Computed values

Formula & Symmetry & Method & Remark & Electron band mass [m_e] \\
\hline
Cu₃GaSc₂O₆ & C2/m, monoclinic & r2SCAN & doubtful: two programs disagree under PBEsol & 0.69 \\
Mg2CdZnSe4 & Amm2 & LDA & - & 0.13 \\
Li6NO5I & F-43m & r²SCAN+D3(BJ)-ATM & - & 0.89 \\
GaSr₂O₃H & I4mm, tetragonal & LDA & - & 0.47 \\
HfBaSb₂O₈ & C2/m, monoclinic & PBEsol & - & 0.45 \\
B₇NAs₆ & R3, rhombohedral & r2SCAN & - & 0.30 \\
LuLi₃As₂ & P3̄m1, trigonal & r2SCAN & - & 0.33 \\
AuGdF₆ & R3̄, rhombohedral & r2SCAN & doubtful: it relaxed to a cell whose proportions differ from the given one's by over 8% & 1.45 \\
Rb2MgZn2Se4 & C2/m & r²SCAN-L & - & 0.23 \\
GaB₂As₂Sb & P3m1, trigonal & TASK & - & 0.15 \\
Ba2SeH2 & I4/mmm & TASK & - & 0.55 \\
CrW₂S₄Se₂ & P3m1, trigonal & TASK & - & 1.48 \\
ScYLa₂O₆ & R3, rhombohedral & r2SCAN & doubtful & 1.68 \\
HgMgO₂ & C2/c, monoclinic & AM05 & - & 0.43 \\
TlPN₂ & Fd3̄m, cubic & PBEsol & - & 0.23 \\
Ga₃In₃S₃TeSe₂ & P31m, trigonal & rVV10 & doubtful: the gap is so narrow that the bands may be inverted & 0.34 \\
Cs2ScInI4Br2 & P-1 & LDA & doubtful & 2.20 \\
ZnCa₃O₄ & Cmmm, orthorhombic & r2SCAN & - & 0.36 \\
Li2TlGaTe4 & I-4 & r²SCAN+D3(BJ) & - & 0.46 \\
Al₂MgSe₄ & I4̄2m, tetragonal & TM & - & 0.21 \\
ZnCd₃Mg₂Se₆ & P4̄m2, tetragonal & optB88-vdW & - & 0.11 \\
ZnAgLiBr₄ & I4̄, tetragonal & LAK & - & 0.36 \\
SnLi₂GeS₄ & Cm, monoclinic & PBEsol & - & 0.39 \\
Al₂Ag₂SO₃ & Pc, monoclinic & r2SCAN & - & 0.30 \\
Sr₄AsBiO & I4mm, tetragonal & LDA & doubtful & 0.22 \\
CdKClBr₂ & P2₁/m, monoclinic & r²SCAN+D3(BJ)-ATM & - & 0.40 \\
Cu₃RbO₂ & P3̄m1, trigonal & r2SCAN & - & 1.35 \\
AgYSe₂ & P3m1, trigonal & rMGGAC & - & 0.87 \\
AgSc₅S₈ & F4̄3m, cubic & TASK & - & 0.73 \\
In2Ga3N5 & R3m & r2SCAN & - & 0.09 \\
GaIn₃Ca₂Te₈ & Pm, monoclinic & LDA & - & 0.29 \\
ZrCs₂Br₅I & I4mm, tetragonal & HLE17 & doubtful & 2.58 \\